Simulation summary

r2SCAN on HSE06 geometries predicts that the point defect Cu_Si in quartz (SiO2) [No. 154] (charge -1, spin 1, about C2 symmetry, nucleus: Si with 4 O at 1.60 to 1.62 Å, 5.91 Å from the atom with the most spin, mean of 2 alike) (remark: the isotropic part lacks core polarization) has a ²⁹Si a_iso of -0.77 MHz and an anisotropic ²⁹Si hyperfine constant b (A∥ = a + 2b) of -0.16 MHz.
rev-vdW-DF2 gives RhI2 adsorbed on RhSi(011) (MnP type, b < a < c setting) with Si termination a net charge of the adsorbed species by Bader analysis of -0.92 e, a ΔΦ_ads at an area of 1.58 nm² per adsorbate of 0.18 eV and a harmonic ν_max of the adsorbate of 229 1/cm.
HSE06 hybrid DFT gives the point defect Ga_As in zinc-blende GaAs [No. 216] (charge +1, spin 3/2, about Td symmetry, nucleus: Ga with 4 As at 2.45 to 2.47 Å, 6.21 Å from the atom with the most spin, mean of 12 alike) (remark: the ground state is unsure) a ∫(ρ↑ − ρ↓) dV over the atom's Voronoi cell of 0.019 electrons, a Ns↑ − Ns↓ in the atom's PAW sphere of 0.002 electrons, a p-orbital spin population in the atom's PAW sphere of 0.014 electrons and an integrated d spin density inside the atomic PAW sphere of 0.004 electrons.
PBE0-D3(BJ)/SMD//B3LYP-D4 gives the aqueous-phase reaction between HF and B(OH)2(OB(OH)2) producing BF(OH)2 and B(OH)3 (purely implicit solvation in pure water, undissociated molecules at 1 M) (remark: ωB97M-V favors borates' fluorination far too much, to judge by measurements; the continuum hydrates HF too weakly) a ΔG_rxn at 25 °C of -32.8 kJ/mol.
rev-vdW-DF2//r2SCAN+rVV10 predicts that the reaction [C2H6N]* + MoCp2H2 → H* + [C2H6N]MoH(C5H5)2 (MoCp2H2 = bis(cyclopentadienyl)dihydridomolybdenum) at a full inhibitor layer of bis(dimethylamino)dimethylsilane (bound by SiMe2(NMe2)2 → SiC4H12N* + C2H6N*; 1.1 per nm²) on clean (100) surface of TiN (1.78 nm² surface unit cell) (remark: not checked against measurements; from a constrained structure, not a true saddle; the true top may be higher) has an apparent barrier (transition state vs. separated reactants) of 2.34 eV.
rev-vdW-DF2 predicts that RuF* dissociation to Ru* and F* on Ru(0001) at a preadsorbed I coverage of 5.9 nm⁻² (1.02 nm² surface supercell) (remark: the barrier may be too high, as the path starts above the reactants' lowest state) has a Ru-F bond length in the transition state (breaking bond) of 2.67 angstrom, a ν‡ (magnitude of the imaginary frequency, fixed slab) of 97 1/cm, a q_ads(TS), net Bader charge of -0.48 e and a zero-point energy correction to the forward activation energy of -0.02 eV.
transition-state theory on optB88-vdW//r2SCAN+rVV10 predicts that the reaction Mo(CO)6 → Mo(CO)5* + CO on H/Si(100)-(2×1) at one H per dimer atom (A = 1.18 nm², P = 10 Pa) (remark: r2SCAN+rVV10 missed its lab check on sticking probabilities) has a base-10 logarithm of the per-site net rate in s⁻¹ at 150 °C, assuming no competing reactions of -9.9, a base-10 logarithm of the per-site net rate in s⁻¹ at 250 °C, assuming no competing reactions of -7.9, a base-10 logarithm of the per-site net rate in s⁻¹ at 350 °C, assuming no competing reactions of -6.5 and a base-10 logarithm of the per-site net rate in s⁻¹ at 450 °C, assuming no competing reactions of -5.4.
rev-vdW-DF2 predicts that Mo(HCl)(NH)Cl3/β-Mo2N(001) (mixed Mo/N termination) has a net charge of the adsorbed species by Bader analysis of -1.24 e, a ΔΦ_ads at an area of 1.08 nm² per adsorbate of -0.38 eV and a harmonic ν_max of the adsorbate of 3357 1/cm.
B2GP-PLYP-D3(BJ)//ωB97X-D3(BJ) predicts that electron attachment to an isolated SiH(OH) molecule with dissociation into neutral SiH and the OH⁻ anion (remark: not checked against measurements) has a thermochemical reaction threshold ΔE(0 K) of 3.34 eV.
r2SCAN meta-GGA gives the V_Ga-H_i complex in alpha-GaN (charge -2, Cs symmetry, local vibrational mode: the 3rd highest of 4, a bend or wag of H across its bond to N) an isotopic shift in harmonic frequency on replacing ¹⁴N with ¹⁵N at a site 1.03 Å from the defect's H of -2.9 1/cm.
HISS predicts that an interstitial O2 in amorphous InGaZnO_x (In:Ga:Zn = 4:2:3) (site next to a void, relaxing at q = 0 to triplet O2 with one O–In bond of 2.58 Å and no metal bond on the other O) (remark: a learned potential made the glass; not checked against measurements, and a related check on crystals missed; one site in one model) has an effective two-electron correlation energy (U_eff) of 0.27 eV.
r2SCAN-D4//ωB97X-D3(BJ) predicts that the gas-phase dissociative electron attachment e⁻ + GeH(OH)2 → GeH(OH)⁻ + OH (remark: not checked against measurements) has a thermochemical reaction threshold ΔE(0 K) of 2.15 eV.
HSE06 on r2SCAN+rVV10 geometries predicts that Hf0.5Zr0.5O2:Sc (Pca2₁, 6.25% cation-site substitution, 1.56% of O sites vacant for charge balance) ((111) film, +2% biaxial strain, Hf15Zr15Sc2O63 SQS cell, homogeneous polarization switching with polar and spacer layers interchanged) has a theoretical band gap Eg (at the transition state) of 5.36 eV.
r2SCAN+rVV10 gives N-substituted o-ZrO2 (Pca2₁, polar) with N on 3.12% of anion sites and compensating vacancies on 1.56% of O sites (shift-across path via Pbcm (O crosses the cation planes), homogeneous reversal, Zr32O61N2 cell, zero stress) a mean anion displacement between the two polarization states, relative to the cations of 0.714 angstrom and an effective charge per anion over the polarisation reversal path of -2.01 e.
ωB97M-V//ωB97X-D3(BJ) predicts that the gas-phase dissociation MgCl(OEt)⁺ → MgCl⁺ + OEt (remark: not checked against measurements; a structure keeps a stray imaginary mode) has a ΔE of dissociation at 0 K of 2.40 eV.
r2SCAN meta-GGA gives a Ga atom (bonded to 4 O; 3.81 Å from the defect) at an O vacancy holding one H (charge -1; as H on metal; the missing O was bonded to 4 In; nearest metals In at 1.9 Å, In at 2.0 Å, In at 2.3 Å, In at 2.3 Å and Ga at 3.5 Å) in amorphous In-Ga-Zn-O (In:Ga:Zn = 3:1:2) (remark: not checked against measurements; a learned potential made the glass; metals trap two of the electrons, and in HSE06 such forms are almost never as stable as charge +1; without the cell's charged background, about 0.2 eV higher per unit of positive charge; with the core hole its sign may differ) a Ga 1s binding energy shift in the initial-state approximation, relative to the Ga mean in the pristine film of 0.18 eV and a Ga 1s binding energy shift in the initial-state approximation, relative to the same atom without the defect of -0.08 eV.
PBEsol ΔSCF on r2SCAN geometries gives the V_O-V_Sc complex in cubic Sc2O3 (charge -1, on the Sc site with 6 O at 2.08 to 2.16 Å, atom: Sc with 5 O at 1.97 to 2.13 Å, 2.3 Å from the defect) (remark: such values missed their lab check, which had only other elements) a scandium 2p core-electron binding energy minus its value at the same site in the defect-free lattice of -0.38 eV and a Sc 2p XPS chemical shift vs. the mean of all scandium sites in the defect-free crystal of -0.41 eV.
rev-vdW-DF2 on r2SCAN+rVV10 geometries predicts that the reaction B-O + H2O → B-OH + H-O of one molecule with one B-O bond in Si30B8O72 model of borosilicate glass with four B for every 15 Si (single site picked for low TS energy, d(B–O) = 1.37 Å, attacked B coordination 3 O, leaving O coordination 1 B + 1 Si, ∠B–O–Si = 124°) (remark: not checked against measurements; the glass is a bond-switching model) has a pre-reactive complex energy relative to the separated reactants (free molecule and empty glass) of -0.48 eV.
r2SCAN (VASP) gives Li interstitial at the (111) CTB in Ge [No. 227] (defect charge +1, most favorable bulk site taken as zero) (remark: not checked against measurements; the reference site may not be converged) a relative energy of the site adjacent to 6 germanium atoms at a distance of 8.2 Å from the middle of the fault of 0.483 eV.
ωB97X-D3(BJ) gives gaseous TiCl2(NMe2)2 (name: dichlorobis(dimethylamido)titanium) an angle between two Ti–N bonds of 106 °.
optB88-vdW//r2SCAN+rVV10 predicts that the reaction Hf(NMe2)4 → HfC8H24N4(H)* (in which the surface's O-H bond parts, with what it took from the surface in brackets; Hf(NMe2)4 = tetrakis(dimethylamido)hafnium) at a full inhibitor layer of hexanethiol (bound by HexSH + OH* → C6H13S* + H2O; 4.2 per nm²), less one molecule per cell, on amorphous HfO2 with 6.7×10¹⁴ OH/cm² (1.19 nm² surface unit cell) (remark: not checked against measurements; from a constrained structure, not a true saddle; one patch of a glass that a learned potential made; the reference layer relaxed to a lower form; the top may be a constrained point on the way into the layer) has an apparent barrier (transition state vs. separated reactants) of -0.73 eV and a change in transition-state energy due to the inhibitor (inhibited − uninhibited, most favorable site on each) of 1.55 eV.
r2SCAN meta-GGA gives 3C-SiC (F-43m) with Al on 1.56% of the C sites (7.6×10²⁰ cm⁻³) (periodic array of neutral dopants, at the undoped r2SCAN lattice, no spin-orbit coupling) (remark: not checked against measurements) a shift of the lowest majority-spin VBM-derived level upon doping of -0.118 eV, a majority-spin spectral weight of the lowest VBM sublevel of 85 %, a doping-induced shift of the second-lowest level of the split valence band edge (majority spin) of 1.167 eV and a VBM spectral weight in the second lowest of its split levels (majority spin) of 12 %.
r2SCAN with a full core hole predicts that an O atom (of a hydroxyl; neighbours Zn at 1.97 Å (which has 4 O), In at 2.13 Å (6 O); H at 0.986 Å; 0.99 Å from the defect) at interstitial H (charge +1; as a hydroxyl; nearest metals Zn at 2.6 Å, In at 2.6 Å, In at 2.8 Å, Zn at 2.8 Å and Ga at 3.0 Å) in amorphous In-Ga-Zn-O (In:Ga:Zn = 1:1:2) (1 eV smearing, energy calibration from the experimental ZnO peak position) (remark: not checked against measurements; a learned potential made the glass) has an O K-edge absorption cross section at the 1st of 3 peaks of 0.96 Mb, a X-ray absorption cross-section σ at the 2nd of 3 O K-edge peaks of 1.33 Mb and an O K-edge absorption cross section at the 3rd of 3 peaks of 0.40 Mb.
optB88-vdW//rev-vdW-DF2 gives the conversion of Ta(NH2)F* + H* to Ta(NH2)* + HF* on the N termination of ε-TaN(10-11) (remark: the same calculation in rev-vdW-DF2 missed its lab check; freeing the products takes more than this barrier; a much lower path may exist; a reactant or product has no intact minimum) an Ea relative to separately adsorbed reactants of 3.40 eV.